Calculated properties

| formula | space group | functional | remark | average volume per atom [Å³/atom] |
|---|---|---|---|---|
| Mg3Al2SiO8 | Cm | DFT (PBEsol) | - | 10 |
| Au₃SnBiSb | Cmcm | hybrid DFT (HSE06) | - | 24 |
| Cr₂Rh₃Pt₄ | C2/m | SevenNet-0 (machine-learned potential) | not the ground state | 15 |
| Ga2Al3Sb4P | Cm | DFT (PBEsol) | - | 27 |